Q: What does r²SCAN give for MgRu2Ir3 (Pmn21)?
A: The bulk modulus is 282 GPa.

Q: What does r²SCAN give for LaSmTa2O8 (P21)?
A: The bulk modulus is 149 GPa.

Task: estimate the r2SCAN+U+rVV10 result for K5MnZrTaO5F6 (P4/nmm).
Answer: bulk modulus 86 GPa

Q: What does r2SCAN+U give for CrMo8O27 (Ama2)?
A: The bulk modulus is 41 GPa.

Task: estimate the r2SCAN+rVV10 result for HgZnSe2 (I-42d).
Answer: bulk modulus 60 GPa

Task: estimate the r2SCAN+rVV10 result for LuSbS3 (Pnma).
Answer: bulk modulus 39 GPa

Task: estimate the r2SCAN+rVV10 result for CaNiCo2O6 (R-3).
Answer: bulk modulus 135 GPa

Task: estimate the r²SCAN result for W2Ir2InGa (P-4m2).
Answer: bulk modulus 218 GPa

Q: What does r²SCAN give for BeGaHfN3 (Cc)?
A: The bulk modulus is 163 GPa.

Task: estimate the r²SCAN result for ZnNiSe2 (Pmm2).
Answer: bulk modulus 59 GPa

Task: estimate the r²SCAN result for Cs2SnGe (P-42c).
Answer: bulk modulus 12 GPa

Q: What does r²SCAN give for HfCoSn (P-62m)?
A: The bulk modulus is 149 GPa.